Calculated properties

Calculations on an In atom (bonded to 5 O; 3.98 Å from the defect) at an O vacancy (charge +2; the missing O was bonded to 3 In and 1 Ga; nearest metals Ga at 2.0 Å, In at 2.3 Å, In at 2.7 Å, In at 2.8 Å and In at 3.1 Å) in indium gallium oxide (amorphous, 3 In per 1 Ga) with r²SCAN (remark: such values missed their lab check, which had only other elements; a learned potential made the glass; the sign means little, as η is near 1) yield a ¹¹⁵In NMR quadrupolar coupling parameter C_Q of -133 MHz and a quadrupolar asymmetry of 0.93.

Calculations on a free-standing (011) film of 8 cation layers cut from polar orthorhombic (Pca21) Hf0.5Zr0.5O2 (polar axis c, Hf and Zr in alternate planes, at -3% biaxial strain, with 1 × (OH⁻ added on the positive face and H⁺ added on the negative face) per 35 Å² cell) with HSE06 on r2SCAN+rVV10 geometries (remark: not checked against measurements; it may have no barrier to the lower form; sensitive to the arrangement of H; only metastable; the k-mesh can miss a band edge) yield an E_vac − E_CBM at the positive polar face of 2.85 eV and an E_vac − E_CBM at the negative polar face of 1.57 eV.